Calculated properties

Task: estimate the DFT (r2SCAN) result for Cs2LiScCl6 in P-3m1 (on the lattice of Cs2LiAlCl6).
Answer: calculated band-gap energy 4.34 eV

Task: estimate the AM05 result for NbMoPt6 in P-6m2, hexagonal.
Answer: calculated band-gap energy 0.00 eV